solid V(NMe2)4, molecular crystal, space group P-1, 4 formula units per primitive cell by rev-vdW-DF2 → ρ 1.181 g cm⁻³, lowest optical phonon frequency at q = 0 25 1/cm
polar orthorhombic (Pca21) ZrO2 with Te on 12.5% of the cation sites, stress-free, one quasi-random Zr28Te4O64 cell by r²SCAN+rVV10 → mass density 6.146 g cm⁻³, effective phonon frequency of the polar modes 281 1/cm
HfO2:Ti (6.25 cat%) in the monoclinic P21/c phase, clamped to the polar phase's (001) plane at -1% biaxial strain, in its own lowest orientation, one quasi-random Hf30Ti2O64 cell by r²SCAN+rVV10 → mass density 10.075 g cm⁻³, effective phonon frequency of the polar modes 350 1/cm
wurtzite AlN doped with 4.17% B on the cation sites, stress-free, one quasi-random Al46B2N48 cell by r²SCAN+rVV10 → mass density 3.294 g cm⁻³, effective polar phonon frequency (⊥ c) 674 1/cm, effective polar phonon frequency (∥ c) 625 1/cm
solid W(C20H30Si)H2 (C20H30Si has SMILES Cc1c(C)c(C)[c-]([Si](C)(C)[c-]2c(C)c(C)c(C)c2C)c1C), molecular crystal, space group P-1, 4 formula units per primitive cell by rev-vdW-DF2 → ρ 1.732 g cm⁻³
polar orthorhombic ZrO2 (space group Pca2_1) with 12.5% of the cations replaced by Gd and 12.5% by Nb, stress-free, one quasi-random Zr24Gd4Nb4O64 cell by r²SCAN+rVV10 → mass density 6.351 g cm⁻³, effective phonon frequency of the polar modes 281 1/cm
wurtzite GaN with Ca on 16.7% of the cation sites and Nb on 8.33% of the cation sites, stress-free, one quasi-random Ga36Ca8Nb4N48 cell by r²SCAN+rVV10 → mass density 5.382 g cm⁻³, effective polar phonon frequency (⊥ c) 496 1/cm, effective polar phonon frequency (∥ c) 460 1/cm
Hf0.5Zr0.5O2:Ti (18.8 cat%) in the monoclinic P21/c phase, stress-free, one quasi-random Hf13Zr13Ti6O64 cell by r²SCAN+rVV10 → mass density 7.410 g cm⁻³, effective phonon frequency of the polar modes 336 1/cm
polar orthorhombic (Pca21) HfO2 with Al on 6.25% of the cation sites, Si on 3.12% of the cation sites and compensating vacancies on 1.56% of the O sites, stress-free, one quasi-random Hf29Al2SiO63 cell by r²SCAN+rVV10 → mass density 9.960 g cm⁻³, effective phonon frequency of the polar modes 271 1/cm
ZrO2 in the tetragonal P42/nmc structure with Ca replacing 3.12% of the cations, charge-balanced by vacancies on 1.56% of the O sites, clamped to the polar phase's (111) plane at +1% biaxial strain, in its own lowest orientation, one quasi-random Zr31CaO63 cell by r²SCAN+rVV10 → mass density 5.904 g cm⁻³, effective phonon frequency of the polar modes 198 1/cm
tetragonal Hf0.25Zr0.75O2 in P42/nmc with non-compensating O vacancies at 1.56% of the O sites, stress-free, one quasi-random Zr24Hf8O63 cell by r²SCAN+rVV10 → mass density 7.194 g cm⁻³, effective phonon frequency of the polar modes 195 1/cm
organosilicate glass (SiCOH) with two methyl groups to three Si by r²SCAN+rVV10 (remark: the glass is a bond-switching model) → mass density 1.60 g cm⁻³